DFT results

Formula; System; Functional; Remark; EB(Ir 4f7/2) (EF = 0, calibrated to one experimental line) [eV]; Ir 4f7/2 core-level shift with respect to the substrate line [eV]; Ir 4f7/2 initial-state shift vs. the substrate line [eV]; Ir 4f7/2 final-state shift vs. the substrate line [eV]
Ir(111), with a quarter layer of O in fcc hollows (2×2); "surface Ir atom (bonded to 9 Ir, and to Br of the adsorbate; 1.2 Å below the adsorbate-free surface's top heavy atom; one of 5 alike) beside reacted TiBr4 (split into Br3Ti (on Ir and O) and Br (on Ir)), coverage 0.98 per nm²"; r2SCAN ΔSCF on r2SCAN+rVV10 geometries; "its lab check passed, but had no case like this; other products may be lower"; 60.48; -0.33; -0.38; 0.05